Calculated properties

The (202̄1) face of Co₂Si₃ in P6₃/mmc, hexagonal (non-spin-polarized) was studied in DFT (r2SCAN), where its surface energy equals 1.89 J/m². Within DFT (r2SCAN), the (001) face of ThCo₂B₂ in I4/mmm, tetragonal (non-spin-polarized) is found to have a surface energy of 1.98 J/m².